First-principles data

CaCuIn2 [No. 63], (010) slab, film 16.0 angstroms in thickness
functional: r2SCAN
density of states within about 0.2 eV of the Fermi energy: 0.324 states/eV per atom

MgPtIn [I4mm]
functional: PBEsol
density of states within about 0.2 eV of the Fermi energy: 0.297 states/eV per atom
avg. Fermi velocity v_F: 8.671 10⁵ m/s
Hill-averaged shear modulus G_H: 35.12 GPa
VRH-averaged elastic modulus E: 95.02 GPa
elastic stiffness constant C11: 124.1 GPa
elastic stiffness constant C12: 110.8 GPa

Au4BiPd5 [No. 123], (110) slab, film 4.7 angstroms in thickness
functional: r2SCAN+SOC
density of states within about 0.2 eV of the Fermi energy: 0.642 states/eV per atom

CuPt2 [No. 63], (100) slab, film 3.8 angstroms in thickness
functional: HSE06
density of states within about 0.2 eV of the Fermi energy: 0.721 states/eV per atom

Ta (tantalum) [No. 229], (311) slab, film 4.5 angstroms in thickness
functional: HSE06
density of states within about 0.2 eV of the Fermi energy: 0.747 states/eV per atom

AuC2GaTi4 [No. 187]
functional: AM05
density of states within about 0.2 eV of the Fermi energy: 0.640 states/eV per atom

YAu2In [P63/mmc]
functional: SOGGA
density of states within about 0.2 eV of the Fermi energy: 0.489 states/eV per atom

Bi3C2Sc6 [No. 139], (101) slab, film 4.3 angstroms in thickness
functional: PBEsol
density of states within about 0.2 eV of the Fermi energy: 0.905 states/eV per atom

Rh5CuAl6 [Immm], (001) surface, 12.8 Å film
functional: rev-vdW-DF2
density of states within about 0.2 eV of the Fermi energy: 0.368 states/eV per atom

Ag2Cu3In [No. 8], (010) slab, film 9.1 angstroms in thickness
functional: optB88-vdW
density of states within about 0.2 eV of the Fermi energy: 0.384 states/eV per atom

AlZn [No. 129], (100) slab, film 9.8 angstroms in thickness
functional: PBEsol
remark: doubtful
density of states within about 0.2 eV of the Fermi energy: 0.300 states/eV per atom

L12 InPt3
functional: TM
density of states within about 0.2 eV of the Fermi energy: 0.766 states/eV per atom
avg. Fermi velocity v_F: 3.922 10⁵ m/s

CrB-type GeY, (100) slab, film 6.4 angstroms in thickness
functional: HSE06
density of states within about 0.2 eV of the Fermi energy: 0.875 states/eV per atom

Ba3Sr [No. 12], (100) slab, film 6.1 angstroms in thickness
functional: PBEsol
remark: doubtful
density of states within about 0.2 eV of the Fermi energy: 1.578 states/eV per atom

MoIr8, (100) film, about 8 Å thick ({110} on the underlying cubic axes), with Pt for the outermost Ir
functional: HSE06
density of states within about 0.2 eV of the Fermi energy: 0.774 states/eV per atom

CuO4Sn3 [No. 38], isolated sheet, 2L
functional: HSE12s
density of states within about 0.2 eV of the Fermi energy: 0.119 states/eV per atom